DFT results

Calculations on a (012)-oriented surface of orthorhombic TaRhGe (Pnma) with r2SCAN yield a workfunction of 4.44 eV.

Calculations on a (114)-oriented surface of tetragonal Ir4CuGa3 (I4/mmm) with r2SCAN yield a workfunction of 5.07 eV.

With r2SCAN, we obtain for a (0001)-oriented surface of rhombohedral Ag6CrF12 (R-3) a workfunction of 6.49 eV.

Calculations on a (121)-oriented surface of tetragonal MnIr4 (I4/m) with PBEsol yield a workfunction of 5.41 eV.

Calculations on the (201) surface of Sc4SbS3 (Cmmm) with r2SCAN yield a workfunction of 3.28 eV.

Calculations on a (010)-oriented surface of orthorhombic CuAsTe (Pnma) with r2SCAN+rVV10 yield a workfunction of 5.00 eV.

With r2SCAN, we obtain for a (211)-oriented surface of rock-salt MnN a workfunction of 4.70 eV.

Calculations on the (100) surface of CaPtGe2 (Immm) with r2SCAN yield a workfunction of 4.04 eV.

Calculations on a (100)-oriented surface of monoclinic Ti5Sb (C2/m) with r2SCAN yield a workfunction of 3.62 eV.

Calculations on the (103) surface of MnFeAl (P4/nmm) with r2SCAN yield a workfunction of 4.64 eV.

Calculations on the (10-14) surface of PrNiO3 (R-3c) with r2SCAN yield a workfunction of 5.73 eV.

With r2SCAN, we obtain for a (110)-oriented surface of tetragonal SrAg9Al2 (I4_1/amd) a workfunction of 3.71 eV.